Simulation summary

Q: What does rev-vdW-DF2//r2SCAN+rVV10 give for trimethylgallium adsorbed on a full inhibitor layer of aniline (bound by aniline → C6H6N* + ½ H2; 2.6 per nm²), less one molecule per cell, on clean molybdenum (110) surface (slab cell with a surface area of 1.54 nm²) (remark: not checked against measurements)?
A: The E_ads of the molecule (negative = bound) is -1.65 eV.